Calculated properties

- tetragonal Cs₂YbCl₄ (I4/mmm): N12 lowest zone-centre optic mode frequency (negative when imaginary) -55.83 cm-1